Calculations on LaMgCu (P-62m, hexagonal) with anisotropic Eliashberg theory in r2SCAN yield a T_c (anisotropic Eliashberg, r2SCAN, any SOC correction included) of 3.5 K.

Calculations on Sr2IrCu (R3m, rhombohedral) with Eliashberg theory (on r2SCAN's linear response, with PBEsol's spin-orbit correction) yield a T_c (anisotropic Eliashberg, r2SCAN, any SOC correction included) of 0.0 K, a total EPC strength of 0.19, a superconducting T_c within the isotropic approximation to Eliashberg theory of 0.0 K, an electron–phonon coupling constant times mean square phonon energy (r2SCAN, including any spin–orbit correction) of 54 meV² and an Allen-Dynes logarithmic average frequency ω_ln (r2SCAN, any SOC correction included) of 12.6 meV.

Calculations on V5Al2C3 (R-3m, rhombohedral) with anisotropic Eliashberg theory in r2SCAN yield a T_c (anisotropic Eliashberg, r2SCAN, any SOC correction included) of 0.0 K.

Calculations on LaPd2Al3 (P6/mmm, hexagonal) with anisotropic Eliashberg theory in r2SCAN yield a T_c (anisotropic Eliashberg, r2SCAN, any SOC correction included) of 0.8 K.

Calculations on La2Zn3Al6 (P-62m, hexagonal) with anisotropic Eliashberg theory in r2SCAN yield a T_c (anisotropic Eliashberg, r2SCAN, any SOC correction included) of 0.0 K.

Calculations on YZrNi2P2 (P63/mmc) with anisotropic Eliashberg theory in r2SCAN yield a T_c (anisotropic Eliashberg, r2SCAN, any SOC correction included) of 0.0 K.

With anisotropic Eliashberg theory in r2SCAN, we obtain for Ti2BN (Cmcm) a T_c (anisotropic Eliashberg, r2SCAN, any SOC correction included) of 2.0 K.

With anisotropic Eliashberg theory in r2SCAN, we obtain for Sr2Pd4As3 (I-4m2, tetragonal) a T_c (anisotropic Eliashberg, r2SCAN, any SOC correction included) of 0.3 K.